DFT results

trigonal Ni$_{2}$In$_{3}$ in #164 by DFT (PBEsol) → DOS within ~0.2 eV of E$_{F}$ 0.325 states/eV per atom, direction-averaged Drude plasma frequency 5.175 eV, in-plane Drude plasma frequency 5.532 eV, intraband plasma frequency ω$_{p}$ (E ∥ c) 4.374 eV, bulk resistivity × MFP, directional mean 14.08 10⁻¹⁶ Ω m², ab-plane ρ × λ 12.55 10⁻¹⁶ Ω m²
hexagonal dihafnium sulfide (Hf$_{2}$S) in #194 by DFT (PBEsol) → DOS within ~0.2 eV of E$_{F}$ 0.393 states/eV per atom
cubic RuAl$_{2}$Co in #225, 5 GPa by DFT (PBEsol) → DOS within ~0.2 eV of E$_{F}$ 0.488 states/eV per atom, average v$_{F}$ 4.874 10⁵ m/s
HfNbO4 in P-4m2, at 20 GPa by revPBE → DOS within ~0.2 eV of E$_{F}$ 0.659 states/eV per atom